Task: estimate the PET-OMat, by heating in classical dynamics result for Ca4Mn2O7 (Cmce) (temperature: 1600).
Answer: temperature of its mean structure's first change of symmetry in dynamics under a universal potential 1150 K